O32 Pd16 Sr3 (P-1, triclinic) by DFT (r2SCAN) -> formation enthalpy -0.8 eV/atom
Mn2 Pd3 Pt3 (Pmmm, orthorhombic) by DFT (r2SCAN) -> formation enthalpy -0.4 eV/atom
Co6 Mo1 Nb1 (Pmm2, orthorhombic) by DFT (r2SCAN) -> formation enthalpy 0.0 eV/atom
1T-Gd2CBr2 by r²SCAN+rVV10 -> formation enthalpy -1.5 eV/atom
Sr2NiTeO6 (Fm-3m) by r²SCAN+U -> formation enthalpy -2.2 eV/atom
La2Rh6P (Fm-3m) by DFT (r2SCAN) -> formation enthalpy -0.8 eV/atom
NaPb2LaCl8 (P2/m) by r²SCAN+rVV10 -> formation enthalpy -2.0 eV/atom
Cs2 P2 Tc1 (Ibam, orthorhombic) by r²SCAN+rVV10 -> formation enthalpy -0.6 eV/atom